Q: What does ωB97X-D3(BJ) give for gaseous BS⁺ (triplet, cation of: boron monosulfide)?
A: The r(B-S) is 1.703 Å.

Q: What does ωB97X-D3(BJ) give for gaseous B(SH) (name: (sulfanyl)boron)?
A: The r(B-S) is 1.803 Å.

Q: What does PBE0-D3(BJ) give for gaseous [B(SH)3]2?
A: The B-S bond length (central atom to ligand) is 1.801 Å, the q(B) of the central atom, IAO is -0.16 e, the Bader charge of the central B atom is 1.74 e and the M···M distance (M = central atom) is 4.011 Å.

Task: estimate the PBE0-D3(BJ) result for gaseous B(SMe)3.
Answer: B-S bond length (central atom to ligand) 1.798 Å, q(B) of the central atom, IAO -0.22 e and Bader charge of the central B atom 1.71 e